When cubic AuAlGa(110) in F$\bar{4}$3m (film thickness 4.3 Å) is calculated with PBEsol, the theoretical band gap is 0.0 eV.